Computed values

- diamond cubic Si (space group Fd3̄m), vanadium at an interstitial site, charge +2, spin 3/2, about Td symmetry, nucleus: V with 10 Si at 2.47 to 2.76 Å, part of the defect and with the most spin: PBEsol on HSE06 geometries net unpaired spin inside the atomic Voronoi polyhedron 1.684 electrons
- 4H-SiC, V_C–Cl_C pair, 4H polytype, charge +2, spin 1/2, on the quasi-cubic site of C and the quasi-cubic site of C, about C1 symmetry, nucleus: Si with 2 C at 2.01 to 2.04 Å and 3 Si at 2.30 to 2.65 Å, 2.65 Å from the atom with the most spin: hybrid DFT (HSE06) net unpaired spin inside the atomic Voronoi polyhedron 0.106 electrons, local s-channel spin population (PAW-sphere projection) -0.009 electrons, p-orbital spin population in the atom's PAW sphere 0.003 electrons, d contribution to the site's PAW-sphere spin magnetisation 0.028 electrons
- β-Si₃N₄, Fe_Si center, charge 0, spin 2, about Cs symmetry, nucleus: Fe with 4 N at 1.81 to 1.86 Å, part of the defect and with the most spin: PBEsol on HSE06 geometries (remark: the ground state is unsure) net unpaired spin inside the atomic Voronoi polyhedron 2.994 electrons